DFT results

Task: estimate the PET-OMat-S (machine-learned potential) result for TiNb4Ru5 (space group P4/mmm, No. 123) (under +5.4% shear between [001] and [100]).
Answer: strain energy E_s 8.875 meV atom⁻¹ and shear stress σ_s 3.355 GPa

Task: estimate the r2SCAN+D3(BJ) result for 1T-titanium(IV) selenide (biaxial ε_∥ = +1%, (0001) plane).
Answer: lattice strain perpendicular to the (0001) planes -0.796 %

Q: What does MACE-MPA-0 (machine-learned potential) give for SnTeO4 (space group Pnma) (remark: without LO-TO splitting)?
A: The ω_max(Γ) is 755 cm⁻¹.

Q: What does PBE0@PBE give for a 2D slab of LuTlAsCl?
A: The calculated min. direct gap is 4.002 eV.